LDA gives ordered Hf0.5Ti0.5N in C2/m an enthalpy of formation of -2.1 eV atom⁻¹. PBE gives AlGaInScO6 in R3 (m/n superlattice, m = 2, n = 2) an enthalpy of formation of -2.4 eV atom⁻¹.